Calculated properties

PBE gives AlGa5As6 (#157) a density of 4.827 g/cm³, a mean distance to the nearest neighbour of 2.482 Å, a lattice constant a of 7.011 Å, a lattice constant c of 6.668 Å, a mean distance from Ga to its 4 nearest neighbours of 2.487 Å and a mean distance from Al to its 4 nearest neighbours of 2.480 Å.
r2SCAN gives CdSnHg2S4 (#123) (remark: doubtful) a density of states within about 0.4 eV of the Fermi level of 0.166 states/eV per atom.